Q: What does r2SCAN+rVV10 give for P41212 SiO2(001) on Pnma YAlO3(100)?
A: The interfacial work of separation is 1.84 J/m2, the shortest interfacial contact distance is 1.61 angstrom and the interface dipole potential is 0.51 eV.

Task: estimate the r2SCAN+rVV10 result for LaH2(111)/YGa2(11-20).
Answer: interfacial work of separation 2.17 J/m2, shortest interfacial contact distance 2.25 angstrom and work function of LaH2 minus that of YGa2 -2.01 eV